Crystal & Space group & Case & Functional & Remark & Result & experimental value \\
\hline
MgZnRh4O8 & F-43m & - & SevenNet-l3i5 (machine-learned potential) & - & shear modulus (Hill average) 33.24 GPa; Young's modulus (Hill average) 93.51 GPa; highest zone-centre vibration of the computed cell 623.7 cm⁻¹; Poisson's ratio (Hill average) 0.406; longitudinal speed of sound in a polycrystal 5.717 km/s; transverse speed of sound in a polycrystal 2.270 km/s & - \\
Co2Ni & P-3m1 & (0001) surface, 12.0 Å film & vdW-DF2 & - & work function 5.07 eV & - \\
ordered Al0.5Ga0.5N & Cm & - & DFT-PBE & - & static permittivity 9.7 & - \\
Co6Ru & C2/m & - & PET-OMat-S (machine-learned potential) & - & shear modulus (Hill average) 93.20 GPa; Young's modulus (Hill average) 233.0 GPa & - \\
zinc-blende AlAs & F-43m & - & HSE06@PBE & - & calculated band gap 2.14 eV & band gap = 2.15 eV (zinc blende, 300 K, indirect) \\
α-quartz-type BeF2 & - & (0001) slab, 7.0 Å film & DFT-PBE & - & ionization energy 9.65 eV & - \\
anti-CdI2-type Ti2O & - & (10-10) slab, 10.2 Å film & DFT-PBEsol & - & work function 3.67 eV & - \\
Ge3C & P6_3mc & neutral C self-interstitial (C_i), 32-atom cell, Ge-rich & AM05 & doubtful: it includes the strain energy of another functional's geometry & defect formation energy 0.53 eV & - \\